DFT results

According to r²SCAN+rVV10, NH2 adsorbed on hydroxylated monoclinic HfO2(001), with 7.6 bridging OH per nm² (coverage 0.95 per nm², intact) has an adsorbate charge state from Bader charge analysis (net charge, electron gain negative) of -0.05 e, a vacuum level shift ΔE_vac due to adsorption of -0.51 eV and an absolute Hirshfeld spin moment of the adsorbate of 0.79 Bohr magnetons. At the scalar-relativistic Hartree-Fock level, a free pair of neutral rhodium and gold atoms (spin treatment: unrestricted, state: lowest found) (remark: unlike r2SCAN's) shows a net number of unpaired electrons at 0.5 Å of 2, a net number of unpaired electrons at 0.6 Å of 2, a net number of unpaired electrons at 0.7 Å of 2, a net number of unpaired electrons at 1.4 Å of 4 and a net number of unpaired electrons at 1.6 Å of 4.